crystal & case & method & remark & intrinsic switching field from the maximum slope of the energy path, forward [MV/cm] & intrinsic coercive field from the maximum slope of the switching path, backward [MV/cm] \\
\hline
polar orthorhombic (Pca21) Hf0.5Zr0.5O2 with Ge on 6.25% of the cation sites & (111) film at +2% biaxial strain, one quasi-random Hf15Zr15Ge2O64 cell, uniform polarization reversal with the polar and spacer layers swapping roles & r2SCAN & the same calculation in r2SCAN+rVV10 missed its lab check; another path to the same state is lower; real films switch at far lower fields & 5.1 & 5.1 \\